Simulation summary

Formula & Symmetry & Case & Functional & Result \\
\hline
monoclinic MoNb3Ru5Ti & Pm, No. 6 & under uniaxial strain of +3% in the [100] direction & DFT-PBE & longest Mo bond length in the first coordination shell 2.704 Å; average transverse strain -0.983 % \\
orthorhombic Hf3MoN4 & Pmn2_1, No. 31 & under uniaxial strain of +1.6% in the [001] direction & DFT (LDA) & longest Mo bond length in the first coordination shell 2.274 Å; average transverse strain -0.335 % \\
monoclinic ordered W0.6Mo0.4 & C2/m, No. 12 & -1% biaxial strain parallel to (010) & DFT-PBE & longest Mo bond length in the first coordination shell 2.757 Å; relative change in the (010) interplanar spacing 0.891 % \\
orthorhombic Mo3N2Ti & Imm2, No. 44 & -1% biaxial strain parallel to (001) & DFT-PBE & longest Mo bond length in the first coordination shell 2.140 Å; relative change in the (001) interplanar spacing 0.827 % \\